B3LYP run on AlGaPbTe4 (P4/nbm) finished: volume = 35 Å³/atom
PET-OMat-S (machine-learned potential) run on Bi2In2CoAg (F222) finished: volume = 23 Å³/atom
r²SCAN run on tetragonal perovskite HfSrO3, (100) in-plane biaxial strain of +4.5% finished: volume = 14 Å³/atom
HSE run on ordered Cd0.2Zn0.8Se (I-4m2) finished: volume = 24 Å³/atom